Computed values

| compound | symmetry | theory | result |
|---|---|---|---|
| Al<sub>4</sub>Ir<sub>2</sub>RhLa | R-3m, rhombohedral | DFT-r2SCAN | mean Bader basin volume (La) 24.4 Å³; mean Bader basin volume (Rh) 19.7 Å³; mean Bader basin volume (Ir) 31.4 Å³; mean Bader basin volume (Al) 8.0 Å³ |
| Ni<sub>2</sub>MgCa<sub>3</sub> | C2/m, monoclinic | r²SCAN+rVV10 | states at the Fermi level 0.60 per eV per atom |
| HfDy<sub>3</sub>Tl<sub>3</sub>S<sub>8</sub> | R-3m, rhombohedral | r²SCAN+rVV10 | hole mass (in the ab plane) 0.80 m_e; hole mass (along c) 0.20 m_e |
| Cs<sub>2</sub>PF<sub>6</sub>I | R-3m, rhombohedral | DFT-r2SCAN | electrons per atom (filled shells, F 2p) 5.6; band centre from the valence band top (filled shells, F 2p) -5.56 eV |
| BiLaF<sub>6</sub> | Amm2, orthorhombic | DFT-r2SCAN | mean electron effective mass 1.20 m_e |
| C<sub>20</sub>H<sub>17</sub>N<sub>3</sub>O<sub>3</sub> | P1, triclinic | r²SCAN+rVV10 | electrons per atom (filled shells, N 2p) 2.8; band centre from the valence band top (filled shells, N 2p) -6.56 eV |
| VTi<sub>2</sub>Se<sub>4</sub> | C2/m, monoclinic | DFT-r2SCAN | mean Bader charge (Ti) 1.57 e; mean Bader charge (V) 1.24 e; mean Bader charge (Se) -1.09 e |
| Ga<sub>4</sub>La<sub>3</sub>Cl | I4/mcm, tetragonal | DFT-r2SCAN | resistivity times mean free path along worst axis 38.4 ×10⁻¹⁶ Ω m² |